{"compound": "PdTa2S4TeSe", "space_group": "Cm", "method": "DFT-LDA", "remark": "doubtful: it includes the strain energy of another functional's geometry", "mixing energy relative to PdTa2S4Se2 and PdTa2S4Te2 in the C2/m structure [meV per atom]": 0.959}